Computed values

UCo2Ga (space group P63/mmc); r2SCAN; net spin moment: 0.08 μB per atom